DFT results

Q: What does r²SCAN give for orthorhombic Y6Rh5Ir [Cmmm, no. 65]?
A: The states at the Fermi level per eV per atom of its element (Y 4d) is 0.24, the states at the Fermi level per eV per atom of its element (Rh 4d) is 0.40 and the states at the Fermi level per eV per atom of its element (Ir 5d) is 0.34.

Task: estimate the r²SCAN result for hexagonal SnNb3S6 [P63/mcm, no. 193].
Answer: states at the Fermi level per eV per atom of its element (Sn 5s) 0.017, states at the Fermi level per eV per atom of its element (Sn 5p) 0.083, states at the Fermi level per eV per atom of its element (Nb 4d) 0.74 and states at the Fermi level per eV per atom of its element (S 3p) 0.076

Task: estimate the r²SCAN result for tetragonal Ni2ZnGa [P4/mmm, no. 123].
Answer: states at the Fermi level per eV per atom of its element (Ni 3d) 0.66, states at the Fermi level per eV per atom of its element (Zn 3d) 0.012, states at the Fermi level per eV per atom of its element (Ga 4s) 0.056 and states at the Fermi level per eV per atom of its element (Ga 4p) 0.35

Task: estimate the r²SCAN result for tetragonal Sr2Pt4SnGe3 [P-4m2, no. 115].
Answer: states at the Fermi level per eV per atom of its element (Sr 4d) 0.37, states at the Fermi level per eV per atom of its element (Pt 5d) 0.30, states at the Fermi level per eV per atom of its element (Sn 5s) 0.053, states at the Fermi level per eV per atom of its element (Sn 5p) 0.36, states at the Fermi level per eV per atom of its element (Ge 4s) 0.049 and states at the Fermi level per eV per atom of its element (Ge 4p) 0.42

Task: estimate the r²SCAN result for Mo2Co3Ga [P63/mmc].
Answer: states at the Fermi level per eV per atom of its element (Mo 4d) 0.88, states at the Fermi level per eV per atom of its element (Co 3d) 0.91, states at the Fermi level per eV per atom of its element (Ga 4s) 0.013 and states at the Fermi level per eV per atom of its element (Ga 4p) 0.15

Task: estimate the r²SCAN result for ZrTiNi2 [R-3m].
Answer: states at the Fermi level per eV per atom of its element (Zr 4d) 0.53, states at the Fermi level per eV per atom of its element (Ti 3d) 0.84 and states at the Fermi level per eV per atom of its element (Ni 3d) 0.25

Q: What does r²SCAN give for monoclinic LaZn2Al3 [C2/m, no. 12]?
A: The states at the Fermi level per eV per atom of its element (La 5d) is 0.51, the states at the Fermi level per eV per atom of its element (La 4f) is 0.10, the states at the Fermi level per eV per atom of its element (Zn 3d) is 0.011 and the states at the Fermi level per eV per atom of its element (Al 3p) is 0.23.

Task: estimate the r²SCAN result for tetragonal Fe2Pd9Au [P4/mmm, no. 123].
Answer: states at the Fermi level per eV per atom of its element (Fe 3d) 0.38, states at the Fermi level per eV per atom of its element (Pd 4d) 0.66 and states at the Fermi level per eV per atom of its element (Au 5d) 0.19

Q: What does r²SCAN give for CaLaPdGa [F-43m]?
A: The states at the Fermi level per eV per atom of its element (Ca 3d) is 0.25, the states at the Fermi level per eV per atom of its element (La 5d) is 0.85, the states at the Fermi level per eV per atom of its element (La 4f) is 0.097, the states at the Fermi level per eV per atom of its element (Pd 4d) is 0.34, the states at the Fermi level per eV per atom of its element (Ga 4s) is 0.024 and the states at the Fermi level per eV per atom of its element (Ga 4p) is 1.13.

Q: What does r²SCAN give for trigonal Nb3Co8Pt [P3m1, no. 156]?
A: The states at the Fermi level per eV per atom of its element (Nb 4d) is 1.07, the states at the Fermi level per eV per atom of its element (Co 3d) is 0.88 and the states at the Fermi level per eV per atom of its element (Pt 5d) is 0.34.

Q: What does r²SCAN give for tetragonal Hf3NbFe2 [P4/mmm, no. 123]?
A: The states at the Fermi level per eV per atom of its element (Hf 5d) is 0.43, the states at the Fermi level per eV per atom of its element (Nb 4d) is 0.86 and the states at the Fermi level per eV per atom of its element (Fe 3d) is 0.40.

Task: estimate the r²SCAN result for orthorhombic RhAu2Zn2 [Cmmm, no. 65].
Answer: states at the Fermi level per eV per atom of its element (Rh 4d) 0.30, states at the Fermi level per eV per atom of its element (Au 5d) 0.055 and states at the Fermi level per eV per atom of its element (Zn 3d) 0.009

Q: What does r²SCAN give for monoclinic Mn2PtAu6 [C2/m, no. 12]?
A: The states at the Fermi level per eV per atom of its element (Mn 3d) is 0.23, the states at the Fermi level per eV per atom of its element (Pt 5d) is 0.27 and the states at the Fermi level per eV per atom of its element (Au 5d) is 0.073.

Task: estimate the r²SCAN result for NbPd2Cu [I4/mmm].
Answer: states at the Fermi level per eV per atom of its element (Nb 4d) 1.32, states at the Fermi level per eV per atom of its element (Pd 4d) 0.19 and states at the Fermi level per eV per atom of its element (Cu 3d) 0.10

Task: estimate the r²SCAN result for orthorhombic Ba2PtRhN2 [Pmmm, no. 47].
Answer: states at the Fermi level per eV per atom of its element (Ba 5d) 0.19, states at the Fermi level per eV per atom of its element (Pt 5d) 0.33, states at the Fermi level per eV per atom of its element (Rh 4d) 0.48 and states at the Fermi level per eV per atom of its element (N 2p) 0.29

Q: What does r2SCAN+rVV10 give for monoclinic InBi4 [C2/m, no. 12]?
A: The states at the Fermi level per eV per atom of its element (In 5s) is 0.11, the states at the Fermi level per eV per atom of its element (In 5p) is 0.31, the states at the Fermi level per eV per atom of its element (Bi 6s) is 0.044 and the states at the Fermi level per eV per atom of its element (Bi 6p) is 0.47.